Bi2Sb4O8S [P-1]; DFT-LDA; volume: 17.1 Å³/atom
Al4PAs2Sb [R3m]; PET-OMat-S (machine-learned potential); lowest optical phonon at the zone centre (negative if imaginary): 47.24 cm⁻¹; mean lattice thermal conductivity at 300 K: 26.77 W/(m K); lattice thermal conductivity across the c axis at 300 K: 32.59 W/(m K); lattice thermal conductivity along the c axis at 300 K: 15.15 W/(m K); mean lattice thermal conductivity at 300 K with a single isotope of each element: 27.02 W/(m K)
Nb4Ir [I4/m]; PET-OMat-S (machine-learned potential); volume: 17.5 Å³/atom
LiScSSe [Cc]; HSE; computed band gap: 3.30 eV